Calculated properties

DFT (r2SCAN) predicts that V2Co2GaSb in I-42d has a per-atom electron population of the occupied Ga(4p) states of 2.6, an occupied Ga 4p band centre relative to the VBM of -2.21 eV, a per-atom electron population of the occupied Sb(5s) states of 1.5, an occupied Sb 5s band centre relative to the VBM of -10.18 eV, a per-atom electron population of the occupied Sb(5p) states of 3.7 and an occupied Sb 5p band centre relative to the VBM of -3.71 eV.

DFT (r2SCAN) gives Ca2Pd3AuIn2 in P3m1 a reflectivity (450 nm) of 47 %, a reflectivity (550 nm) of 56 %, a reflectivity (633 nm) of 70 % and a reflectivity (650 nm) of 71 %.